According to r2SCAN ΔSCF on r2SCAN+rVV10 geometries, an F atom (bonded to Hf; one of 2 alike) of intact adsorbed HfF4 on Ru(0001)-(2×2) with 0.25 ML of O in hcp sites (coverage 0.99 per nm²) (remark: not checked against measurements) has a core-level F 1s binding-energy shift (relative to F bonded to Hf in gaseous HfF4, after adding the adsorbate-free surface's work function) of -3.15 eV, an initial-state part of the F 1s shift (relative to F bonded to Hf in gaseous HfF4, after adding the adsorbate-free surface's work function) of -0.89 eV and a final-state (screening) part of the F 1s shift (relative to F bonded to Hf in gaseous HfF4, after adding the adsorbate-free surface's work function) of -2.26 eV.
At the r2SCAN ΔSCF on r2SCAN+rVV10 geometries level, an F atom (bonded to Ir of the surface) of reacted CF2 (split into CF (on Ir and O) and F (on Ir)) on Ir(111), with a quarter layer of O in fcc hollows (2×2) (coverage 0.98 per nm²) (remark: not checked against measurements; other products may be lower) shows a core-level F 1s binding-energy shift (relative to F bonded to C in gaseous CF2, after adding the adsorbate-free surface's work function) of -7.90 eV, an initial-state part of the F 1s shift (relative to F bonded to C in gaseous CF2, after adding the adsorbate-free surface's work function) of -3.30 eV and a final-state (screening) part of the F 1s shift (relative to F bonded to C in gaseous CF2, after adding the adsorbate-free surface's work function) of -4.60 eV.
According to PBEsol ΔSCF on r2SCAN geometries, substitutional C on the O site next to the F interstitial (C(O)–F(i)) in α-quartz silicon dioxide (charge -1, atom: F with 1 C at 1.46 Å, part of the defect) (remark: such values missed their lab check, which had only other elements) has a core-level F 1s binding-energy shift (relative to F on O's site at charge +1) of -6.14 eV.
At the r2SCAN ΔSCF on r2SCAN+rVV10 geometries level, an F atom (in F5Mo; bonded to Mo; F-Mo 1.92 Å) of reacted MoF6 (split into F5Mo (on N) and F (on Si)) on Si3N4 (amorphous, 4.3 NH2 + 4.3 NH per nm²) (coverage 0.86 per nm²) (remark: not checked against measurements; one small patch, and a learned potential made the glass; the surface is metastable, as it has a lower form; other products may be lower; less sure, as electrons probably drifted into a level that the hole pulls down) shows a core-level F 1s binding-energy shift (relative to F bonded to Mo in gaseous MoF6) of -5.71 eV and a final-state (screening) part of the F 1s shift (relative to F bonded to Mo in gaseous MoF6) of -1.13 eV.
At the r2SCAN ΔSCF on r2SCAN+rVV10 geometries level, an F atom (in F3Sn; bonded to Sn; accepting an H bond from O; one of 3 alike) of reacted SnF4 (split into F3HOSn (with OH from the slab, on O) and F (on Al)) on hydroxylated α-Al2O3(0001), with 15.3 bridging OH per nm² (coverage 0.73 per nm²) (remark: not checked against measurements; other products may be lower) shows a core-level F 1s binding-energy shift (relative to F bonded to Sn in gaseous SnF4) of -3.55 eV, an initial-state part of the F 1s shift (relative to F bonded to Sn in gaseous SnF4) of -2.47 eV and a final-state (screening) part of the F 1s shift (relative to F bonded to Sn in gaseous SnF4) of -1.08 eV.
According to r2SCAN ΔSCF, substitutional B on the Ga site next to substitutional F on the N site (B(Ga)–F(N)) in wurtzite gallium(III) nitride (charge +2, atom: F with 3 Ga at 2.08 to 2.13 Å, part of the defect) (remark: such values missed their lab check, which had only other elements) has a core-level F 1s binding-energy shift (relative to F on N's site at charge +2) of -0.26 eV, an initial-state part of the F 1s shift (relative to F on N's site at charge +2) of -0.44 eV and a final-state (screening) part of the F 1s shift (relative to F on N's site at charge +2) of 0.18 eV.
According to r2SCAN ΔSCF on r2SCAN+rVV10 geometries, an F atom (bonded to Cl; one of 2 alike) of intact adsorbed ClF3 on a-HfO2 functionalized with OH at 6.7 groups/nm² (coverage 0.84 per nm²) (remark: not checked against measurements; one small patch, and a learned potential made the glass; at best metastable, as a reacted form is lower; less sure, as electrons probably drifted into a level that the hole pulls down) has a core-level F 1s binding-energy shift (relative to F bonded to Cl in gaseous ClF3, 1.61 Å from its heavy neighbour) of -6.21 eV and a final-state (screening) part of the F 1s shift (relative to F bonded to Cl in gaseous ClF3, 1.61 Å from its heavy neighbour) of -2.56 eV.
According to PBEsol ΔSCF on r2SCAN+rVV10 geometries, an F atom (bonded to Ti, and to Si of the surface; one of 2 alike) of intact adsorbed TiF4 on clean CoSi2(111) with the surface stacking sequence Si/Co/Si (coverage 0.91 per nm²) (remark: not checked against measurements) has a core-level F 1s binding-energy shift (relative to F bonded to Ti in gaseous TiF4, after adding the adsorbate-free surface's work function) of -2.01 eV.